{"compound": "CdHg2Te3", "space_group": "Cc, #9", "system": "(010) slab, 20.7 Å film", "method": "PBEsol", "surface formation energy [J/m2]": 0.2}
{"compound": "LaCrP2O8", "space_group": "P-3, #147", "system": "neutral Vac_O (3-fold site), 36-atom cell, from the pure elements", "method": "r2SCAN+rVV10", "energy of formation [eV]": 4.7}